formula	symmetry	theory	remark	top optical phonon [cm-1]
Ir3Co4	R-3m	SevenNet-l3i5 (machine-learned potential)	without LO-TO splitting	317
tetragonal Ag3Cu4	I4/mmm	EAM (force field)	without LO-TO splitting	243
MgY8S4	I4/m	PET-OMAD-S (machine-learned potential)	without LO-TO splitting	325
NbAu4	I4/m	PET-OMat-S (machine-learned potential)	without LO-TO splitting	150
cubic HfZrMoZn	F-43m	PET-OMAD-S (machine-learned potential)	without LO-TO splitting	198
hexagonal ordered Zr0.5Ti0.5As	P63mc	PBEsol	without LO-TO splitting	296
tetragonal Ba5Mg	P4/mmm	PBEsol	without LO-TO splitting	160
hexagonal BaGa5	P6/mmm	PBEsol	without LO-TO splitting	172
orthorhombic Pd2Bi	Cmc21	PBEsol	without LO-TO splitting	174
rhombohedral Ti2Nb2C3N	R-3m	SevenNet-0 (machine-learned potential)	without LO-TO splitting	623
rhombohedral Nb2Mo3	R-3m	MACE-MPA-0 (machine-learned potential)	without LO-TO splitting	235
hexagonal MgSc2B6	P6/mmm	PBEsol	without LO-TO splitting	777
K2AgNiBr6	R-3	r2SCAN	without LO-TO splitting	197
orthorhombic InAlBSb3	Imm2	PBEsol	without LO-TO splitting	477
tetragonal Co2AlSi	P4/mmm	PBEsol	without LO-TO splitting	404
tetragonal Pt4NiAu	P4/mmm	PET-OMat-S (machine-learned potential)	without LO-TO splitting	232
orthorhombic V2Ru2Ga	Cmcm	PET-MAD-S 1.6 (machine-learned potential)	without LO-TO splitting	314
CrMn2Co	P4/mmm	MACE-MPA-0 (machine-learned potential)	without LO-TO splitting	245
trigonal Mo2Zn	P-3m1	PBEsol	without LO-TO splitting	229
monoclinic MnRh3Pt	P21/m	PBEsol	not the ground state; without LO-TO splitting	250
rhombohedral KLi2AsBr6	R-3	PBEsol	without LO-TO splitting	300
monoclinic AgBrCl	Cm	rVV10	without LO-TO splitting	221
tetragonal ZrPt5Zn4	P4/mmm	PBEsol	without LO-TO splitting	220
hexagonal Nb4CuGaC2	P-6m2	PBEsol	without LO-TO splitting	653
Au4Cu	I4/m	PBEsol	without LO-TO splitting	154
V2Ti2O7	C2/m	PBEsol	without LO-TO splitting	874
rhombohedral ordered Cd0.8Zn0.2O	R3m	r2SCAN	without LO-TO splitting	551
cubic VRuIrGa	F-43m	PBEsol	without LO-TO splitting	225
orthorhombic LaIrGe2	Cmcm	PET-OMAD-S (machine-learned potential)	without LO-TO splitting	240
orthorhombic YHfNi2Al4	Amm2	PBEsol	without LO-TO splitting	405
tetragonal Ti4Co5Ag	P4/mmm	SevenNet-l3i5 (machine-learned potential)	without LO-TO splitting	251
monoclinic ordered MoSe0.5Te1.5	Pm	rVV10	without LO-TO splitting	292